{"formula": "potassium strontium osmium oxide (K₂SrOs₂O₇)", "sg": "I4/mmm", "xc": "r2SCAN meta-GGA", "atomic volume [Å^3/atom]": 13.6}
{"formula": "copper manganese bromide (CuMnBr₄)", "sg": "P2/m", "xc": "r2SCAN+U+rVV10", "atomic volume [Å^3/atom]": 25.4}
{"formula": "rubidium barium gadolinium hydride (RbBaGdH₆)", "sg": "P2₁", "xc": "r2SCAN meta-GGA", "atomic volume [Å^3/atom]": 15.9}
{"formula": "V2NiBeC2", "sg": "P-4m2", "xc": "r2SCAN+rVV10", "atomic volume [Å^3/atom]": 8.3}
{"formula": "strontium telluride (SrTe₂)", "sg": "I4/mcm", "xc": "r2SCAN+rVV10", "atomic volume [Å^3/atom]": 34.5}
{"formula": "ordered K₀.₅Li₀.₅BeAs", "sg": "P4mm", "xc": "r2SCAN meta-GGA", "atomic volume [Å^3/atom]": 19.3}
{"formula": "palladium aluminum sulfide (PdAl₂S₄)", "sg": "P4₂/mcm", "xc": "r2SCAN+rVV10", "atomic volume [Å^3/atom]": 21.0}
{"formula": "tantalum molybdenum selenide (Ta₃MoSe₂)", "sg": "P4mm", "xc": "r2SCAN+rVV10", "atomic volume [Å^3/atom]": 18.7}
{"formula": "V₈O₇F₂", "sg": "R3̄m", "xc": "r2SCAN+U+rVV10", "atomic volume [Å^3/atom]": 10.8}
{"formula": "tungsten molybdenum technetium nitride (W₃MoTcN₃)", "sg": "P3m1", "xc": "r2SCAN meta-GGA", "atomic volume [Å^3/atom]": 11.4}
{"formula": "Pd₂ClF₃", "sg": "Pmn2₁", "xc": "r2SCAN meta-GGA", "atomic volume [Å^3/atom]": 15.5}
{"formula": "lithium yttrium nickel boride (LiYNi₄B₄)", "sg": "C2", "xc": "r2SCAN meta-GGA", "atomic volume [Å^3/atom]": 11.3}
{"formula": "La3Ir7B2", "sg": "R-3m", "xc": "r2SCAN meta-GGA", "atomic volume [Å^3/atom]": 16.6}
{"formula": "Cs5AuTe2", "sg": "Cmcm", "xc": "DFT (PBE)", "atomic volume [Å^3/atom]": 77.8}
{"formula": "KCr2F6", "sg": "I212121", "xc": "r2SCAN+U", "atomic volume [Å^3/atom]": 17.3}
{"formula": "Y-Mn-Ni compound YMnNi", "sg": "P2₁/m", "xc": "r2SCAN meta-GGA", "atomic volume [Å^3/atom]": 18.6}